First-principles data

Within DFT-PBEsol, InAlPSb (Pmm2, No. 25) is found to have a lattice parameter a of 4.203 Å, a unit-cell edge length b of 4.271 Å, a cell length c of 6.010 Å, a density of 4.533 g cm⁻³ and an avg. NN distance rNN of 2.522 Å.
FeKSe2 (C2/c, No. 15) (-1% biaxial strain in the (001) plane) was studied in SevenNet-l3i5 (machine-learned potential), where its volume equals 27.3 Å³/atom.
Ga2Al2GeO8 (Cm) was studied in SevenNet-l3i5 (machine-learned potential) (remark: without LO-TO splitting), where its highest Γ-point phonon frequency equals 811 1/cm.
Hg5S2Se2Te (I-4m2) was studied in PBE+D3(BJ), where its formation energy equals -0.19 eV atom⁻¹.
ordered Hf0.25Zr0.75O2 (C222, No. 21) (+3% biaxial strain in the (100) plane) was studied in DFT-r2SCAN, where its CBM effective mass equals 0.69 mₑ.
V2NbTaO10 (Pm, No. 6) was studied in DFT-r2SCAN, where its volume equals 13.0 Å³/atom.
Within HSEsol, SrCaTi2O6 (Cmcm) (-2.25% biaxial strain in the (010) plane) is found to have a theoretical lowest direct bandgap of 3.680 eV.
GaInPdLa (Cmmm, No. 65) was studied in PW91, where its near-Fermi-level density of states (DOS, window half-width ≈ 0.2 eV) equals 0.683 states/eV per atom.
Within PBEsol+D3, BaGeO3 (P212121) (remark: doubtful: it includes the strain energy of another functional's geometry) is found to have an E − E(Pm-3m) of -68.21 meV/atom.
wurtzite MgTe was studied in DFT-r2SCAN, where its static k value equals 7.3. Experimentally, MgTe (P63mc) has a static permittivity of 6.1 (β, wurtzite).
Within PBE+D3(BJ), In2Ga2Se3Te (P3m1) (+1.5% biaxial strain in the (0001) plane) is found to have a lattice parameter a of 4.025 Å, a cell length c of 16.43 Å, a density of 5.286 g cm⁻³, an avg. NN distance rNN of 2.617 Å, a distance from tellurium to the closest atom in its first coordination shell of 2.797 Å and a maximum first-shell Te–neighbour separation r_max of 2.797 Å.
Within MACE-MPA-0 (machine-learned potential), Zn5CdTe6 (C222, No. 21) is found to have an incompressibility of 52 GPa.